Computed values

compound & symmetry & system & theory & remark & result \\
\hline
PbCd$_{3}$Se$_{3}$S & Cm & - & DSH & - & computed energy gap 2.38 eV \\
AgCdScSe3 & Cm & - & DFT-r2SCAN & - & ΔE$_{f}$ -1.00 eV per atom \\
Zr$_{6}$CSb & R-3 & using the Ti$_{6}$CSb cell parameters & HISS+SOC & - & computed energy gap 0.00 eV \\
ScPt$_{2}$Ag & P4/mmm & - & MS-PBEl & - & average volume per atom 16.7 Å³ per atom \\
Sr2YAgSe4 & P2/m & - & DFT (LDA) & - & conduction-band effective mass 0.43 m_e \\
KNa$_{2}$LaI$_{6}$ & R3 & - & DFT-r2SCAN & - & average volume per atom 43.6 Å³ per atom \\
SrCd$_{2}$Br$_{5}$Cl & Cm & - & PET-OMAD-S (machine-learned potential) & - & average volume per atom 31.8 Å³ per atom \\
L12 Pt$_{3}$Cd & - & - & DFT-r2SCAN & - & average volume per atom 16.0 Å³ per atom \\
Ga$_{5}$P$_{2}$As$_{2}$Sb & R3m & (10-10) in-plane biaxial strain of +1% & PET-OMAD-S (machine-learned potential) & - & energy relative to the unstrained structure 1.812 meV per atom; mean biaxial stress (tension positive) 1.271 GPa \\
Nb$_{7}$Cu & P4/mmm & using the Nb$_{7}$Au cell parameters & DFT-PBEsol & doubtful: the average over energy may be far from the value at the Fermi level itself, and can even change the other way & mean density of states in a window of roughly ±0.2 eV centred on E$_{F}$ 1.016 states/eV per atom \\
Ga$_{3}$NP$_{2}$ & I-4m2 & -2% [001] uniaxial strain & LDA (VWN) & - & computed smallest valence-to-conduction band gap at the same k-point 0.321 eV \\
In$_{4}$AlPAs$_{4}$ & R3m & -3% [11-20] uniaxial strain, lateral dimensions fixed & DFT-PBEsol & doubtful: the gap is so narrow that the bands may be crossed or inverted & computed smallest valence-to-conduction band gap at the same k-point 0.089 eV \\
Sn$_{7}$Se$_{5}$Te$_{2}$ & R-3m & +2.25% shear, axes [11-20] and [0001] & SevenNet-0 (machine-learned potential) & without LO-TO splitting & top zone-centre optical mode 156 cm^-1 \\
CrFe$_{2}$ZnN & P4/mmm & - & DFT-r2SCAN & - & average volume per atom 11.0 Å³ per atom \\
LaLi$_{2}$InO$_{4}$ & P-3m1 & - & DFT-PBEsol & - & computed energy gap 1.65 eV \\
AgAuIn$_{4}$ & P4/mmm & - & DFT (LDA) & - & mean density of states in a window of roughly ±0.4 eV centred on E$_{F}$ 0.321 states/eV per atom; mixing enthalpy with respect to Fm-3m AuIn$_{2}$ and Fm-3m AgIn$_{2}$ 0.215 meV per atom \\